Calculated properties

Crystal & Case & Method & Remark & Activation energy for molecular desorption from the Arrhenius equation at 250 °C [eV] & log10 of the rate coefficient for molecular desorption in s⁻¹ at 150 °C & log10 of the rate coefficient for molecular desorption in s⁻¹ at 250 °C & log10 of the rate coefficient for molecular desorption in s⁻¹ at 350 °C & log10 of the rate coefficient for molecular desorption in s⁻¹ at 450 °C \\
\hline
model SiOCH surface (methylated a-SiO₂, 2.8 Si-CH₃ and 1.4 OH per nm²) bearing O-WF₅* formed from O-H* and WF₆ with release of HF & H2 adsorbed, in-plane cell area 1.45 nm² & transition-state theory on HSE06-D3(BJ)//r2SCAN+rVV10 & not checked against measurements; one patch of a glass that a learned potential made; the slab may have a lower form & 0.02 & 12.1 & 12.2 & 12.2 & 12.2 \\